DFT results

Calculations on the reaction GeCl4(g) + H* → GeCl3* + HCl(g) (exchange with a surface group; the two bonds swap partners) at a surface Si atom on Si(110) covered with adsorbed hydrogen (A_cell = 1.25 nm²) with transition-state theory on r2SCAN+rVV10 (remark: not checked against measurements) yield a log10 reaction rate (s⁻¹ per free site, from the gas, 1 Torr, 400 °C) of -12.9, a log10 reaction rate (s⁻¹ per free site, from the gas, 1 Torr, 600 °C) of -9.3, a log10 reaction rate (s⁻¹ per free site, from the gas, 1 Torr, 800 °C) of -7.0, a log10 reaction rate (s⁻¹ per free site, from the gas, 1 Torr, 1000 °C) of -5.4, a log10 of the rate constant (s⁻¹) for reaction from the adsorbed state at 400 °C of -4.0 and a log10 of the rate constant (s⁻¹) for reaction from the adsorbed state at 600 °C of -0.1.
Calculations on the reaction Ge2H6(g) → GeH3* + GeH3* (dissociative adsorption) at two bonded surface atoms (bare Ge and bare Ge) on hydrogen-passivated silicon (110) surface outside the reaction site (in-plane supercell area 1.25 nm²) with transition-state theory on RPBE//r2SCAN+rVV10 (remark: r2SCAN+rVV10 missed its lab check on barriers) yield a base-10 logarithm of the per-site rate (s⁻¹, per free site) of barrier crossing from the gas at 1 Torr and 400 °C of -6.6, a base-10 logarithm of the per-site rate (s⁻¹, per free site) of barrier crossing from the gas at 1 Torr and 600 °C of -4.7, a base-10 logarithm of the per-site rate (s⁻¹, per free site) of barrier crossing from the gas at 1 Torr and 800 °C of -3.4 and a base-10 logarithm of the per-site rate (s⁻¹, per free site) of barrier crossing from the gas at 1 Torr and 1000 °C of -2.5.
Calculations on the etch step (*N)2(*NH)GeF + H2O(g) → (*N)2GeF(OH)···*NH2 (H2O adding across the Ge-N back bond (to *NH); Ge in place of the reacting Si atom) on β-Si₃N₄(0001) with a mixed termination of 6.0 NH₂ nm⁻² and 6.0 NH nm⁻² (A_cell = 1.50 nm²) with transition-state theory on rev-vdW-DF2//r2SCAN+rVV10 (remark: r2SCAN+rVV10 missed its lab check on barriers) yield a log10 reaction rate (s⁻¹ per free site, from gas, 1 Torr, 25 °C) of -12.3, a log10 reaction rate (s⁻¹ per free site, from gas, 1 Torr, 250 °C) of -6.4, a log10 reaction rate (s⁻¹ per free site, from gas, 1 Torr, 600 °C) of -3.1, a log10 of the rate constant in s⁻¹ for reaction from the adsorbed state at 25 °C of -9.3, a log10 of the rate constant in s⁻¹ for reaction from the adsorbed state at 250 °C of -0.6 and a log10 of the rate constant in s⁻¹ for reaction from the adsorbed state at 600 °C of 4.0.
Calculations on the etch step (*O)3Si(OH) + H3PO4(g) → (*O)2Si(OH)(OPO(OH)2) + *OH (H3PO4 breaking the Si-O back bond) on α-cristobalite SiO₂ cut along the (101) plane and hydroxylated to 4.9 Q³ Si–OH groups per nm² (A_cell = 1.63 nm²) with transition-state theory on HSE06-D3(BJ)//r2SCAN+rVV10 with a CCSD(T) cluster correction (remark: r2SCAN+rVV10 missed its lab check on barriers) yield a log10 reaction rate (s⁻¹ per free site, from gas, 1 Torr, 250 °C) of -1.8, a log10 reaction rate (s⁻¹ per free site, from gas, 1 Torr, 600 °C) of -1.3, a log10 of the rate constant in s⁻¹ for reaction from the adsorbed state at 25 °C of -11.0, a log10 of the rate constant in s⁻¹ for reaction from the adsorbed state at 250 °C of -1.1 and a log10 of the rate constant in s⁻¹ for reaction from the adsorbed state at 600 °C of 4.2.